DFT results

AuAgBr2Cl2 (P-1) was studied in r2SCAN+D3(BJ), where its calculated energy band gap equals 0.55 eV. Ag2CaSiS4 (I-42m) was studied in PET-OMAD-S (machine-learned potential), where its G_VRH equals 9.88 GPa, its modulus of elasticity (Hill average) equals 27.88 GPa, its c11 equals 79.98 GPa, its c12 equals 71.21 GPa, its c13 equals 51.43 GPa and its c33 equals 45.46 GPa. AgCu (Pm-3m) (on the lattice of PdCu) was studied in r2SCAN, where its density of states within about 0.2 eV of the Fermi energy equals 0.259 states/eV per atom and its average v_F equals 13.61 10⁵ m/s. Within r2SCAN, Al3P2Sb (I-4m2) (+1% equibiaxial strain in (001)) is found to have a calculated energy band gap of 1.33 eV. Within MACE-MPA-0 (machine-learned potential), CsRbK2MgAs2 (R3m) (remark: without LO-TO splitting) is found to have a highest optical phonon frequency at Γ of 370 cm⁻¹. Within PBEsol, Ga2AlPSb2 (I-4m2) is found to have a transverse wave speed c_T in a polycrystalline solid of 2.692 km s⁻¹ and a Debye temperature derived from elastic moduli of 301.7 K. GaPdLa (P-6m2) was studied in r2SCAN, where its ΔE_f equals -0.87 eV/atom. Within PBEsol, Al5N2P2As (R3m) (-3% uniaxial strain along [1-100], other dimensions held) (remark: without LO-TO splitting) is found to have a highest optical phonon frequency at Γ of 709 cm⁻¹. Within PBEsol, AgBa2P (R3m) is found to have a bulk modulus B_0 of 24 GPa. Within HSE06, BiGaMg2O6 (R3) (-4.5% equibiaxial strain in (10-10)) is found to have a V/N of 10.3 Å³/atom. SnHfLaNaO6 (R3) was studied in SevenNet-l3i5 (machine-learned potential), where its bulk modulus B_0 equals 136 GPa. MoTa2VC2 (Pm) was studied in r2SCAN, where its density of states within about 0.2 eV of the Fermi energy equals 0.429 states/eV per atom, its Drude plasma energy ħω_p averaged over directions equals 4.026 eV and its orientationally averaged ρλ figure of merit equals 14.17 10⁻¹⁶ Ω m².